[PET-OMat-S+D3(BJ) (machine-learned potential)] InGa3Sb4 in P-4m2: elastic constant C44 = 33.74 GPa, Poisson's ratio (Hill average) = 0.276, Vickers hardness (empirical estimate) = 3.810 GPa, longitudinal speed of sound in a polycrystal = 3.831 km/s, transverse speed of sound in a polycrystal = 2.131 km/s, elastic Debye temperature = 226.7 K
[GGA-PBE] CdPbSSe in #160, under biaxial strain of +0.5% in the (112̄0) plane: mean electron mass = 0.21 m_e
[GGA-PBEsol] ThCr2Si2-type BaPd₂As₂, under biaxial strain of +2.4% in the (001) plane: lattice constant a = 4.561 Å, lattice constant c = 10.18 Å, density = 7.846 g/cm³, mean distance to the nearest neighbour = 2.745 Å, shortest distance from As to its first shell of neighbours = 2.578 Å, strain normal to the (001) plane = -2.679 %; vs lab value: unstrained BaPd2As2 (high-temperature form, ThCr2Si2 type, I4/mmm): a = 4.486, c = 10.315 Å
[HSE] MgAl2SnO6 in P-3m1: computed band gap = 1.27 eV